{"formula": "LaMn3Ti4O12", "sg": "No. 204", "xc": "r²SCAN+U", "Ti 3d orbital occupancy per atom": 2.0, "occupied Ti 3d band center relative to the Fermi level [eV]": -5.83, "O 2p orbital occupancy per atom": 5.0, "occupied O 2p band center relative to the Fermi level [eV]": -5.56}